Calculated properties

We ran r2SCAN+rVV10 on a periodic (111) heterostructure of alternating SrTiO₃ and BaZrO₃ perovskite layers (3 and 1 cation planes in turn, stress-free, space group R3) (remark: not checked against measurements) and found that its mean bond distance around Zr is 2.073 Å, its shortest Zr bond length is 2.059 Å, its effective coordination number of Zr is 6, its maximum displacement d_max of Zr from its ideal site is 0.04 Å and its maximum displacement d_max of O from its ideal site is 0.20 Å.

When a rutile-type TiO₂–ZrO₂ superlattice with (001) interfaces (1 and 1 cation planes in turn, stress-free, space group Cmc21) is calculated with r2SCAN+rVV10 (remark: not checked against measurements), the mean bond distance around Zr is 2.088 Å, the shortest Zr bond length is 2.073 Å, the effective coordination number of Zr is 6, the maximum displacement d_max of Zr from its ideal site is 0.06 Å, the mean bond distance around Ti is 1.922 Å and the shortest Ti bond length is 1.808 Å.

When the 180° domain wall on (100) in polar orthorhombic (Pca21) Hf0.5Zr0.5O2 (with the tetragonal pattern kept and the polar layers shifted by half a cell, cations ordered in planes that alternate along a) is calculated with r2SCAN+rVV10, the mean Zr bond length inside a domain is 2.159 Å, the mean Hf bond length inside a domain is 2.144 Å, the mean bond length d_av of Zr in the domain-wall layer is 2.172 Å, the mean bond length d_av of Hf in the domain-wall layer is 2.153 Å, the average Zr bond length in the activated state for wall propagation is 2.169 Å and the average Hf bond length in the activated state for wall propagation is 2.128 Å.

When the 180° (010) wall between ferroelectric domains of Pca21 orthorhombic ZrO₂ (with the tetragonal pattern kept and the polar layers in register, strained across the polar axis by 0% along a and -3% along b) is calculated with r2SCAN+rVV10, the mean Zr bond length inside a domain is 2.149 Å, the mean bond length d_av of Zr in the domain-wall layer is 2.167 Å and the average Zr bond length in the activated state for wall propagation is 2.189 Å.